DFT results

DFT-PBEsol predicts that Pt_4 on clean RuO₂(110) (lowest form found, unreacted with the surface) (remark: the same calculation in r2SCAN+rVV10 missed its lab check; the program warned about an electronic state; the slab's magnetism may be an artefact) has an Eb/n relative to isolated gas-phase atoms (positive = bound) of 4.95 eV.
rev-vdW-DF2 gives the Bi_5 cluster on a 1T-SnS₂ monolayer (lowest form found, unreacted with the surface) (remark: the same calculation in r2SCAN+rVV10 missed its lab check) an Eb/n relative to isolated gas-phase atoms (positive = bound) of 2.46 eV and an energy to split into supported clusters of 3 and 2 atoms of 1.76 eV.
HSE06+D3(BJ)//r²SCAN+rVV10 predicts that Mg_6 on unpassivated Si(100) p(2×2) (buckled-dimer reconstruction) (lowest form found, unreacted with the surface) (remark: the same calculation in r2SCAN+rVV10 missed its lab check; the program warned about an electronic state) has an Eb/n relative to isolated gas-phase atoms (positive = bound) of 2.10 eV and an energy to split into supported clusters of 4 and 2 atoms of 0.44 eV.
HSE06+D3(BJ)//r²SCAN+rVV10 gives Ag_6/SiO₂(101) (α-cristobalite, 2.4 OSiMe3 nm⁻², 2.4 OH nm⁻²) (lowest form found, unreacted with the surface) (remark: the same calculation in r2SCAN+rVV10 missed its lab check; may include a change of the surface itself; an atom lies within the surface) an Eb/n relative to isolated gas-phase atoms (positive = bound) of 1.62 eV and an energy to split into supported clusters of 4 and 2 atoms of 1.44 eV.
rev-vdW-DF2 predicts that a 2-atom Sn cluster on clean beta-phase Si₃N₄(0001) (lowest form found, unreacted with the surface) (remark: the same calculation in r2SCAN+rVV10 missed its lab check; the program warned about an electronic state; the surface is metastable, as it has a lower form) has an Eb/n relative to isolated gas-phase atoms (positive = bound) of 4.18 eV.
DFT-PBEsol predicts that Nb cluster with 4 atoms on Mo(110) (lowest form found, unreacted with the surface) (remark: the same calculation in r2SCAN+rVV10 missed its lab check; the program warned about an electronic state) has an Eb/n relative to isolated gas-phase atoms (positive = bound) of 7.45 eV.